First-principles data

Q: What does r²SCAN give for an O vacancy with added H near the interface of monoclinic HfO2(001) on amorphous SiO2 (z = 1.5 Å into m-HfO2, with z = 0 at interface 1) (remark: one site in one model; a metastable level in HSE06; the passivant doesn't stay bonded at the defect; the defect moves or rebonds away from this site; its depth differs with its charge; the same calculation in HSE06 missed its lab check)?
A: The trap energy above the monoclinic HfO2 valence band, +3/+2 transition is 3.10 eV and the trap energy above the monoclinic HfO2 valence band, +2/+1 transition is 1.50 eV.